Simulation summary

| Compound | Method | In-N internuclear distance to the outgoing ligand in the undissociated reactant [Å] | Total Mayer-Wiberg bond order to the leaving ligand | Relaxed force constant of the dissociating bond [N/m] | q_Bader(leaving ligand) in the reactant [e] | Electronic dissociation energy to unrelaxed fragments [kJ mol⁻¹] |
|---|---|---|---|---|---|---|
| the gas-phase reaction InBr3(NHMe2) → InBr3 + HNMe2 | PBE0-D3(BJ) | 2.281 | 0.39 | 105 | 0.16 | 161 |
| gas-phase reaction In(NMe2) → In + NMe2 | PBE0-D3(BJ) | 2.089 | 0.95 | 222 | -0.59 | 254 |